rock salt InN, biaxial ε_∥ = -2.25%, (001) plane
functional: MS2
energy relative to the unstrained cell: 17.18 meV/atom
mean in-plane stress, positive in tension: -9.453 GPa

Dy2IrNi (space group Fm-3m), under uniaxial strain of +1.5% in the [001] direction
functional: PBEsol
volume: 18.7 Å³ per atom

CdCoO3 (space group Pm-3m)
functional: LDA+U
remark: doubtful: it includes the strain energy of another functional's geometry
energy relative to the P4/mmm structure: 25.71 meV/atom

Sr2ZrPbO6 (space group Amm2)
functional: PBE
volume: 15.3 Å³ per atom

tetragonal SrSnO3 (space group I4/mcm)
functional: PBE
density: 6.136 g/cm³
mean distance to the nearest neighbour: 2.189 Å
lattice constant a: 5.742 Å
lattice constant c: 8.348 Å
shortest distance from Sn to another atom: 2.082 Å
expt.: SrSnO3 (perovskite, Pnma): density = 6.434 g/cm³ (from unit-cell volume)

KYSn2O6 (space group Fm-3m)
functional: MACE-MPA-0 (machine-learned potential)
volume: 13.5 Å³ per atom

CoPt2Ni (space group P3m1)
functional: LDA
calculated band gap: 0.00 eV

VC (space group P6_3/mmc), input structure: wurtzite (B4)
functional: PBE
density of states at the Fermi level: 0.725 states/eV per atom
mean Fermi velocity: 3.476 10⁵ m/s
energy relative to the rocksalt structure: 101.6 meV/atom